DFT results

Si [Fd-3m], Si primary knock-on atom (PKA), bonded to 4 Si, 144-atom cell at 0 K, kicked along [0.84 -0.49 -1], 15° from pointing at a bonded neighbour, on a line that passes 0.6 Å from the Si atom 2.3 Å ahead, one trajectory after a recoil of 14.3 eV by HSE06 on r2SCAN geometries (remark: not checked against measurements) => potential energy over the perfect crystal's (at the trajectory's highest frame) 12.46 eV
SiO2, O primary knock-on atom (PKA), α-quartz structure, bonded to 2 Si, 180-atom cell at 0 K, kicked along [-0.78 1 -0.22 -0.16], 89° from pointing at a bonded neighbour, on a line that passes 0.8 Å from the O atom 3.5 Å ahead, one trajectory after a recoil of 13.1 eV by DFT (r2SCAN) (remark: not checked against measurements) => potential energy over the perfect crystal's (at the trajectory's highest frame) 11.15 eV